Q: What does r2SCAN+rVV10 give for the reaction [C8H10O2Si]H* + RuO4 → [C8H10O2Si]ORuO2(OH)* at a full inhibitor layer of trimethoxy(phenyl)silane (bound by SiPh(OMe)3 + H* → SiC8H11O2* + CH4O; 2.1 per nm²), less one molecule per cell, on amorphous SiO2 surface bearing 4.1 OH groups per nm² (cell footprint 1.45 nm²) (remark: one patch of a glass that a learned potential made; the reference layer relaxed to a lower form; the slab has a lower form)?
A: The reacting H-O distance at the transition state is 1.18 Å, the reacting C-O distance at the transition state is 2.48 Å and the reacting C-H distance at the transition state is 1.41 Å.

Q: What does r2SCAN+rVV10 give for the reaction O-H* + Hf(MeCp)2Me(OMe) → O-Hf(MeCp)2Me* + MeOH (Hf(MeCp)2Me(OMe) = methoxo(methyl)bis(methylcyclopentadienyl)hafnium) at a full inhibitor layer of (dimethylamino)trimethylsilane (bound by SiMe3(NMe2) + H* → SiC3H9* + C2H7N; 2.5 per nm²), less one molecule per cell, on amorphous HfO2 surface bearing 6.7 OH groups per nm² (cell footprint 1.19 nm²) (remark: one patch of a glass that a learned potential made)?
A: The reacting H-O distance at the transition state (shorter of two) is 1.05 Å, the reacting H-O distance at the transition state (longer of two) is 1.42 Å, the reacting Hf-O distance at the transition state (shorter of two) is 2.28 Å and the reacting Hf-O distance at the transition state (longer of two) is 2.32 Å.

Q: What does r2SCAN+rVV10 give for the reaction N-H* + HfCp(OMe)3 → N-Hf(C5H5)(OMe)2* + MeOH (HfCp(OMe)3 = (cyclopentadienyl)trimethoxohafnium) at a full inhibitor layer of acetic acid (bound by AcOH + NH2* → C2H3O2* + NH3; 4.3 per nm²), less one molecule per cell, on amorphous Si3N4 film surface with NH2 and NH site densities of 4.3 and 4.3 nm⁻², respectively (cell footprint 1.16 nm²) (remark: one patch of a glass that a learned potential made; the slab has a lower form)?
A: The reacting H-O distance at the transition state is 1.17 Å, the reacting Hf-N distance at the transition state is 2.33 Å, the reacting N-H distance at the transition state is 1.32 Å and the reacting Hf-O distance at the transition state is 2.29 Å.